DFT results

Formula	Space group	Functional	Result
BiSnIn$_5$	P4/mmm	r2SCAN meta-GGA	distance to the convex hull 99 meV atom⁻¹
CaIn5Al	P4/mmm	r2SCAN meta-GGA	distance to the convex hull 63 meV atom⁻¹
MoV$_9$	C2/m	r2SCAN meta-GGA	distance to the convex hull 6 meV atom⁻¹; DOS at the Fermi level 1.11 per eV per atom; unrenormalised electronic heat capacity coefficient 26.1 mJ/(mol K²)
Mn$_3$Nb	R-3m	r2SCAN meta-GGA	distance to the convex hull 122 meV atom⁻¹